Computed values

Compound  System  Functional  Remark  Result
short-circuited TiN(111)/Pca2_1-Hf0.5Zr0.5O2(001)/TiN(111) heterostructure with each electrode terminated by its N plane  film 6 cation planes thick, ordered alloy, rock-salt TiN strained in-plane to the film, abrupt one-domain model, polarization measured against cubic fluorite, counting planes from the interface the polarization points away from  r2SCAN+rVV10  not checked against measurements; an electrode reconstructed  polar cation–anion offset (out of plane, cation plane no. 2) 0.37 angstrom; polar cation–anion offset (out of plane, cation plane no. 3) 0.38 angstrom; polar cation–anion offset (out of plane, cation plane no. 4) 0.40 angstrom; polar cation–anion offset (out of plane, cation plane no. 5) 0.41 angstrom
a shorted capacitor of polar (Pca21) ZrO2 (001) between Ti-ended TiN(111) electrodes  8 cation planes thick, rock-salt TiN strained to fit the film, abrupt single-domain model, polarization counted from cubic fluorite, with 1/2 H added for each outermost cation at its top interface, polarized toward the top interface, planes counted from the interface that the polarization points away from  r2SCAN+rVV10  not checked against measurements  polar cation–anion offset (out of plane, cation plane no. 2) 0.25 angstrom; polar cation–anion offset (out of plane, cation plane no. 3) 0.27 angstrom; polar cation–anion offset (out of plane, cation plane no. 4) 0.27 angstrom; polar cation–anion offset (out of plane, cation plane no. 5) 0.27 angstrom; polar cation–anion offset (out of plane, cation plane no. 6) 0.27 angstrom; polar cation–anion offset (out of plane, cation plane no. 7) 0.19 angstrom